Calculated properties

Formula, Case, Functional, Remark, Thermochemical onset at 0 K [eV]
polar dissociation of an isolated Si2H3 molecule to SiH2⁻ and SiH⁺ by electron impact, parent molecule: disilenyl radical, PBE0-D3(BJ)//ωB97X-D3(BJ), not checked against measurements, 9.51
the gas-phase dissociative electron attachment e⁻ + HfMeCl → HfCl + CH3⁻, -, B2GP-PLYP-D3(BJ)//ωB97X-D3(BJ), not checked against measurements; spin-contaminated, 3.11
gas-phase ion-pair formation e⁻ + HfCl4(SMe2) → HfCl4⁻ + Me2S⁺ + e⁻, -, ωB97M-V//ωB97X-D3(BJ), not checked against measurements, 8.17
gas-phase dissociative ionization e⁻ + 4-MeOC6H4NH2 → C6H6NO (SMILES Nc1ccc([O])cc1) + CH3⁺ + 2 e⁻, parent molecule: 4-methoxyaniline, PBE0-D3(BJ)//ωB97X-D3(BJ), -, 12.29
"dissociative (e,2e) reaction of gas-phase ReF4 leading to neutral ReF3 and the F⁺ ion", -, ωB97M-V//ωB97X-D3(BJ), not checked against measurements, 21.99
reaction MoOCl(OH)(g) + e⁻ → MoCl(OH)(g) + O⁻(g), -, CCSD(T)//ωB97X-D3(BJ), not checked against measurements; some of this molecule's thresholds have a large triples correction, 5.42
the gas-phase dissociative electron attachment e⁻ + NbS → Nb + S⁻, -, ωB97M-V//ωB97X-D3(BJ), "not checked against measurements; unsure, as CCSD(T) disagrees", 3.05
gas-phase ion-pair formation e⁻ + NbO(OMe) → Nb(OMe)⁺ + O⁻ + e⁻, -, r2SCAN-D4//ωB97X-D3(BJ), not checked against measurements, 12.25
gas-phase dissociative ionization e⁻ + Zn(OMe) → Zn⁺ + OCH3 + 2 e⁻, -, PBE0-D3(BJ)//ωB97X-D3(BJ), not checked against measurements, 10.38
dissociative attachment process e + AlBr2I → Br + AlBrI⁻ in the gas phase, -, PBE0-D3(BJ)//ωB97X-D3(BJ), not checked against measurements, 1.59
gas-phase dissociative ionization e⁻ + SiH3(CH2SiMe3) → SiH2(CH2SiMe3)⁺ (rearranged) + H + 2 e⁻, -, B2GP-PLYP-D3(BJ)//ωB97X-D3(BJ), not checked against measurements, 9.89
dissociative attachment process e + GeClI3 → Cl + GeI3⁻ in the gas phase, -, CCSD(T)//ωB97X-D3(BJ), not checked against measurements, -0.26
gas-phase dissociative ionization e⁻ + CoCp(CO)(N2) → Co(CO)(N2)⁺ + Cp + 2 e⁻, -, B2GP-PLYP-D3(BJ)//ωB97X-D3(BJ), not checked against measurements; a ground state's spin is unsure, 10.63
gas-phase dissociative ionization e⁻ + W(tBu)Cl5 → WCl5 + tBu⁺ + 2 e⁻, -, PBE0-D3(BJ)//ωB97X-D3(BJ), not checked against measurements, 7.25
"dissociative (e,2e) reaction of gas-phase PO2(OH) leading to neutral PO(OH) and the O⁺ ion", -, B2GP-PLYP-D3(BJ)//ωB97X-D3(BJ), not checked against measurements, 18.53
gas-phase dissociative electron attachment e⁻ + MgCpBr → MgBr + Cp⁻, -, PBE0-D3(BJ)//ωB97X-D3(BJ), not checked against measurements, 1.73
gas-phase dissociative ionization e⁻ + Zn(tBu)2 → Zn(tBu) + tBu⁺ + 2 e⁻, -, ωB97M-V//ωB97X-D3(BJ), not checked against measurements, 8.99
"e + Se(SiH3)Cl → SiH3 + SeCl+ + 2e (dissociative ionization, gas phase)", -, CCSD(T)//ωB97X-D3(BJ), not checked against measurements, 12.31
dissociative attachment process e + Ta(CF3)Cl4 → Cl + Ta(CF3)Cl3⁻ in the gas phase, -, r2SCAN-D4//ωB97X-D3(BJ), not checked against measurements, 1.75
gas-phase dissociative ionization e⁻ + ZnMe(CH2tBu) → ZnMe⁺ + CH2tBu + 2 e⁻, -, PBE0-D3(BJ)//ωB97X-D3(BJ), not checked against measurements, 10.18
the gas-phase dissociative electron attachment e⁻ + AlH2(iBu) → AlH(iBu)⁻ + H, -, r2SCAN-D4//ωB97X-D3(BJ), not checked against measurements, 2.50
gas-phase dissociative ionization e⁻ + 2-C4F8 → CF3CFCF + CF3⁺ + 2 e⁻, parent molecule: (E)-octafluoro-2-butene, PBE0-D3(BJ)//ωB97X-D3(BJ), -, 13.31
the gas-phase ion-pair formation e⁻ + Ir(EtCp)(CO)2 → Ir(EtCp)(CO)⁻ + CO⁺ + e⁻, -, PBE0-D3(BJ)//ωB97X-D3(BJ), not checked against measurements, 15.53
gas-phase dissociative electron attachment e⁻ + AsH2(OiPr) → AsH2⁻ + OiPr, -, PBE0-D3(BJ)//ωB97X-D3(BJ), not checked against measurements, 1.55
dissociative attachment process e + WClBr → Br + WCl⁻ in the gas phase, -, CCSD(T)//ωB97X-D3(BJ), "not checked against measurements; includes a large, rough spin-orbit shift; a ground state's spin is unsure", 2.19
Ga⁻ production from gas-phase GaS by electron attachment with S atom loss, -, r2SCAN-D4//ωB97X-D3(BJ), not checked against measurements; an atom's spin-orbit lowering may be too small, 3.35
gas-phase dissociative electron attachment e⁻ + Ru(dmbd)(CO) → Ru(CO)⁻ + dmbd, "dmbd: 2,3-dimethylbutadiene", B2GP-PLYP-D3(BJ)//ωB97X-D3(BJ), not checked against measurements; spin-contaminated, 1.90
gas-phase dissociative ionization e⁻ + GeMe3(CH2tBu) → GeMe2(CH2tBu)⁺ + CH3 + 2 e⁻, -, PBE0-D3(BJ)//ωB97X-D3(BJ), not checked against measurements, 9.28
EI fragmentation Se(CF3)Cl + e⁻ → [CF3]⁺ + SeCl + 2e⁻ (gas phase), -, PBE0-D3(BJ)//ωB97X-D3(BJ), not checked against measurements, 11.49
gas-phase dissociative electron attachment e⁻ + Et2S2 → CH3CHSSCH2CH3 + H⁻, parent molecule: diethyl disulfide, ωB97M-V//ωB97X-D3(BJ), not checked against measurements, 3.21
gas-phase dissociative electron attachment e⁻ + WO2(OH)(OtBu) → WO(OH)(OtBu)⁻ + O, -, B2GP-PLYP-D3(BJ)//ωB97X-D3(BJ), not checked against measurements, 6.56
the gas-phase dissociative ionization e⁻ + NiI2 → NiI⁺ + I + 2 e⁻, -, PBE0-D3(BJ)//ωB97X-D3(BJ), "not checked against measurements; includes a large, rough spin-orbit shift; a ground state's spin is unsure", 10.98